Computed values

Q: What does PBEsol give for tetragonal ZnMg<sub>2</sub>O<sub>3</sub> in I4/mmm?
A: The calculated minimum direct band gap is 3.318 eV.

Q: What does HSE06@PBE give for orthorhombic Al<sub>2</sub>InAs<sub>3</sub> in Imm2?
A: The calculated minimum direct band gap is 1.793 eV.

Task: estimate the HISS result for MgCd3SeTe3 in Cm.
Answer: calculated minimum direct band gap 1.949 eV

Q: What does MS-PBEl give for monoclinic BiIn<sub>5</sub>Te<sub>9</sub> in Cm?
A: The calculated minimum direct band gap is 0.546 eV.

Q: What does LDA give for trigonal Sc<sub>6</sub>SeTe<sub>8</sub> in P3m1?
A: The calculated minimum direct band gap is 0.855 eV.

Q: What does DD-RSH-CAM give for corundum-type indium sulfide?
A: The calculated minimum direct band gap is 1.686 eV.
Measurements on In2S3 (β, tetragonal, spinel type, I41/amd) find a smallest direct gap of 2.03 eV.

Q: What does evGW@r²SCAN give for monoclinic GeH<sub>3</sub>BCl<sub>5</sub>NSi in P2<sub>1</sub>/m (P = 1 GPa)?
A: The calculated minimum direct band gap is 8.545 eV.

Q: What does WC give for tetragonal YSrF<sub>5</sub> in P4/mmm?
A: The calculated minimum direct band gap is 6.401 eV.

Q: What does N12-SX give for Sn3PtS8 in P-3m1?
A: The calculated minimum direct band gap is 2.556 eV.

Q: What does HSE06+D3 give for CSe2 in P42/mnm (at 4 GPa)?
A: The calculated minimum direct band gap is 2.292 eV.

Task: estimate the HSE06 result for MgCN2 in R-3m.
Answer: calculated minimum direct band gap 5.873 eV and hole effective mass m<sub>h</sub>* harmonically averaged over directions 1.116 mₑ

Q: What does SCAN give for Ca2LaNbO6 in C2/m?
A: The calculated minimum direct band gap is 3.830 eV.

Q: What does LDA give for Hg2Pb3SnS6 in P3m1 (remark: doubtful: the gap is so narrow that the bands may be crossed or inverted)?
A: The calculated minimum direct band gap is 0.405 eV.

Q: What does PBEsol give for Mg2SnSiN4 in I-42m (at 1.5 GPa)?
A: The calculated minimum direct band gap is 1.906 eV.

Task: estimate the GW (G0W0 from r²SCAN) result for monoclinic HfCd<sub>4</sub>SiO<sub>8</sub> in P2/m.
Answer: calculated minimum direct band gap 2.652 eV

Q: What does MN12-SX give for tetragonal Au<sub>2</sub>AsPS<sub>8</sub> in P-4?
A: The calculated minimum direct band gap is 1.721 eV.